Simulation summary

When Ti₂W₂CN₃ (Pmm2) is calculated with HSE06, the calculated E_gap is 0.0 eV.
When AgNi2AlO4 (I-42m) is calculated with SevenNet-l3i5 (machine-learned potential), the mean atomic volume is 13 Å^3/atom.
When K4Ta3NbO12 (Im-3m) is calculated with HSE06, the calculated E_gap is 3.3 eV.
When Ga₅Al₃P₅As₃ (P3m1) (in the unit cell of In₅Al₃P₅As₃) is calculated with r2SCAN, the calculated E_gap is 0.8 eV.
We ran PBEsol on BaSrCdCl₆ (Imm2) (remark: without LO-TO splitting) and found that its highest phonon wavenumber at q = 0 (without LO–TO splitting) is 221 cm-1.
When Mg₂Zn₄S₅Se (P3m1) is calculated with evGW0@r2SCAN, the calculated smallest direct gap is 3.407 eV.
We ran MACE-MPA-0 (machine-learned potential) on KSr₂InBr₆ (R3) and found that its mean atomic volume is 40 Å^3/atom.
When BaMg2P2O8 (R-3) is calculated with PBEsol, the heat of formation is -2.8 eV per atom.
When Ta4GaC2P (P-6m2) is calculated with PBEsol (remark: without LO-TO splitting), the highest phonon wavenumber at q = 0 (without LO–TO splitting) is 667 cm-1.
When Cd₂Hg₂SeTe₃ (P3m1) is calculated with Stillinger-Weber (force field), the mean atomic volume is 32 Å^3/atom.
When SiCl4 (C2/c) (at 3 GPa) is calculated with HSE06+D3(BJ) (remark: without LO-TO splitting), the highest phonon wavenumber at q = 0 (without LO–TO splitting) is 646 cm-1.
We ran PBEsol on MgRhAgGa (F-43m) and found that its heat of formation is -0.4 eV per atom.
We ran r2SCAN+D3(BJ)-ATM on Lu₄N₂O₃ (C2/m) and found that its me* is 0.78 mₑ.
When VCo₂Zn (P4/mmm) (+1.5% shear deformation between [110] and [001]) is calculated with WC, the electronic DOS in a window of about ±0.2 eV centered on the Fermi energy is 1.251 states/eV per atom and the average vF is 1.591 10⁵ m/s.
We ran vdW-DF3-opt2 on pyrite-type TiO2 (Pa-3) and found that its highest Γ-point phonon frequency of the simulation cell is 670.4 cm-1.
When Ir₄RhAl₅ (P4/m) is calculated with PBEsol, the heat of formation is -1.0 eV per atom.